bare (110) face of GaAs, surface As atom (bonded to 3 Ga, and to Ti of the adsorbate; 0.2 Å below the adsorbate-free surface's top heavy atom) beside intact adsorbed Ti(NMe2)4, coverage 0.74 per nm²; PBEsol ΔSCF on r²SCAN+rVV10 geometries (remark: its lab check passed, but had no case like this); ΔEB(As 3d5/2) relative to the substrate line -0.44 eV
bare In0.5Ga0.5As(110), surface As atom (bonded to H, 2 Ga and In; 0.6 Å below the adsorbate-free surface's top heavy atom) beside reacted HCl (split into Cl (on In) and H (on As)), coverage 0.69 per nm²; HSE06 ΔSCF on r²SCAN+rVV10 geometries (remark: its lab check passed, but had no case like this; the alloy is an ordered stand-in; other products may be lower); ΔEB(As 3d5/2) relative to the substrate line 0.75 eV